First-principles data

KLa₂O₆Ta (P2₁/c, no. 14) was studied in optB88-vdW, where its electron effective mass equals 1.05 electron masses.
AlB₂N₃ (Cmc2₁, no. 36) (biaxially strained by -1.6% in the (010) plane) was studied in DFT-PBE, where its electron effective mass equals 0.85 electron masses.
C₂HfSi (R3m, no. 160) was studied in DFT-PBEsol (remark: doubtful), where its electron effective mass equals 0.45 electron masses.
Within DFT-PBEsol, Mg₃MnO₄ (Pm-3m, no. 221) (biaxially strained by +2% in the (001) plane) is found to have an electron effective mass of 0.33 electron masses.
Within optB88-vdW, arsenopyrite AsFeS (biaxially strained by -2% in the (100) plane) is found to have an electron effective mass of 2.46 electron masses.
Within DFT-PBEsol, Ga7AlP3As5 (Pm) (-1% biaxial strain in the (001) plane) is found to have an electron effective mass of 0.09 electron masses.
Within DFT-PBE, LuScTa2O8 (Cm) (-3% uniaxial strain along [100]) is found to have an electron effective mass of 0.95 electron masses.
GeMgN₂ (P3m1, no. 156) was studied in GLLB-SC, where its electron effective mass equals 0.19 electron masses.